First-principles data

r²SCAN+U predicts that monoclinic AgFe$_{4}$F$_{14}$ (silver iron fluoride) (P2$_{1}$/c) has a modulus of rigidity (G) of 14 GPa and an elastic modulus (E) of 40 GPa.

diffusion Monte Carlo on cohesion (with LDA's fixed nodes, against r²SCAN) predicts that rhombohedral MgCN$_{2}$ (magnesium cyanamide) (R-3m) has a diffusion Monte Carlo correction to the cohesive energy of -0.09 eV per atom.

r2SCAN predicts that WMo2N6 (P1) has a volume per atom of 14 Å³/atom.

r2SCAN predicts that tetragonal Ba$_{2}$Ru$_{2}$ZnSb$_{4}$ (barium ruthenium zinc antimonide) (I4/mmm) has a formation enthalpy of -0.4 eV per atom.

r²SCAN+U+rVV10 gives monoclinic Bi$_{2}$CoSnO$_{6}$ (bismuth cobalt tin oxide) (P2$_{1}$/c) a maximum atomic magnetic moment μ$_{max}$ of 2.62 Bohr magnetons, a μ$_{0M}$ of 0.00 T and a magnetic energy difference ΔE = E$_{other}$ − E$_{FM}$ (lowest-energy other order) of -4 meV per magnetic atom.

r2SCAN predicts that a (101) slab of tetragonal La$_{2}$AgO$_{4}$ (lanthanum silver oxide) (I4/mmm) has a WF of 4.7 eV.

PBEsol predicts that tetragonal LiTi$_{2}$Co$_{2}$Rh$_{4}$InSn$_{2}$ (I4/mmm) has a magnetization M of 0.2 μB/atom.

PBEsol predicts that the (112) surface of Zr2Ir3Pt3 (Pmmm) has a WF of 5.0 eV.

r2SCAN gives monoclinic Cu$_{4}$I$_{3}$Br (Cm) a formation enthalpy of -0.2 eV per atom.

r2SCAN gives tetragonal Sc$_{4}$TiN$_{4}$ (scandium titanium nitride) (I4/m) a bulk modulus of 177 GPa.

r²SCAN+rVV10 gives orthorhombic Ta-Bi compound Ta$_{3}$Bi$_{5}$ (Pmma) a formation enthalpy of 0.1 eV per atom.

r²SCAN+rVV10 gives Ni2Zr(CN2)N2 (P21/c) a formation enthalpy of -0.5 eV per atom.